First-principles data

monoclinic C<sub>4</sub>H<sub>8</sub>CuN<sub>2</sub>O<sub>4</sub> (P2<sub>1</sub>/c), pressurized to 4 GPa by PBEsol+D3(BJ) → net magnetization 0.05 μB/atom
monoclinic Ga<sub>2</sub>SnGeO<sub>7</sub> (Cm) by HSE06 hybrid DFT → theoretical density 5.485 g/cm³, mean nearest-neighbour distance 1.814 Å, a-axis lattice constant 6.665 Å, unit-cell parameter b 7.940 Å, lattice constant c 5.369 Å, β (conventional cell) 109.3 degrees
Ta3CuAu2Zn6 (Cmmm) by PBEsol+SOC → calculated band-gap energy 0.00 eV
trigonal NbVSSe<sub>3</sub> (P3m1) by r²SCAN+rVV10 (remark: doubtful) → mean atomic volume 20.7 Å³ per atom